Simulation summary

* Co2 cluster on Ru(0001), lowest form found, unreacted with the surface: r2SCAN+rVV10 (remark: this method missed its lab check) binding energy per atom relative to isolated adatoms (positive = bound) 0.10 eV, dissociation energy for loss of one atom as an isolated adatom 0.20 eV, average energy per atom needed to remove all atoms of the cluster from the surface to vacuum as free atoms 4.13 eV
* In5 cluster on Ta(110), lowest form found, unreacted with the surface: RPBE (remark: the same calculation in r2SCAN+rVV10 missed its lab check) binding energy per atom relative to isolated adatoms (positive = bound) 0.16 eV, dissociation energy for loss of one atom as an isolated adatom 0.28 eV, average energy per atom needed to remove all atoms of the cluster from the surface to vacuum as free atoms 2.57 eV, energy required to break up into separate 3- and 2-atom clusters on the surface 0.33 eV